Simulation summary

AlBaNbO<sub>5</sub> in C2/c, monoclinic | DFT-r2SCAN | volume 14.1 Å³ per atom
Sc2SbBi in Pbcm, (100) surface, 8.3 Å film | DFT-r2SCAN | mean distance to the nearest neighbour 2.890 Å | distance between the film's outermost nuclei 6.660 Å | shortest distance between two atoms 2.836 Å
ordered In<sub>0.75</sub>Ga<sub>0.25</sub>P<sub>0.75</sub>As<sub>0.25</sub> in Amm2, orthorhombic, Zn<sub>Ga</sub> center, 1 in 4 | PET-OMat-S+D3(BJ) (machine-learned potential) | substitution energy 0.59 eV
Pt<sub>3</sub>W in P6<sub>3</sub>/mmc, hexagonal, Nb<sub>W</sub> center, 1 in 6 | r2SCAN+SOC (remark: doubtful: it includes the strain energy of another functional's geometry) | substitution energy -2.05 eV